According to LDA on r2SCAN+rVV10 geometries, a free-standing ZrO$_{2}$ slab (parent phase: polar orthorhombic Pca21, orientation: (100), cation layers: 6) (polar c direction, nothing adsorbed, each 51 Å² 1×2 cell with 1 O vacancy and 1 Mg in place of Zr, Mg in the top cation plane) (remark: not checked against measurements; the doped film is only metastable) has a solution energy (taking up rock-salt MgO and giving off monoclinic ZrO2) of 0.037 eV per Mg and a change on doping in the vacuum-level step (face near the dopants minus far face) of -0.02 eV.

At the one-shot HSE06 on r2SCAN+rVV10 orbitals and geometries level, a free-standing (101) film of 6 cation layers cut from tetragonal (P42/nmc) Hf0.5Zr0.5O2 (indexed on a 3.6 × 3.6 × 5.2 Å cell, Hf and Zr in alternate planes, bare, doped with 1 Mg for Hf and 1 O vacancy per 45 Å² cell, dopants in the middle layers) (remark: not checked against measurements; includes the doped film's leaving its phase) shows a solution energy (taking up rock-salt MgO and giving off monoclinic HfO2) of -0.157 eV per Mg.

According to r2SCAN+rVV10, an isolated slab of 6 cation layers cut parallel to the (100) plane of β-Ga$_{2}$O$_{3}$ (space group C2/m) (hkl referred to a 12.2×3.0×5.8 Å cell, p(2×1) surface cell, clean surfaces, 2 Mg substituting Ga and 1 O vacancy per 35 Å², dopants in the topmost cation layer) (remark: not checked against measurements) has a solution energy (taking up rock-salt MgO and giving off β-Ga2O3) of 0.696 eV per Mg and a change on doping in the vacuum-level step (face near the dopants minus far face) of -0.24 eV.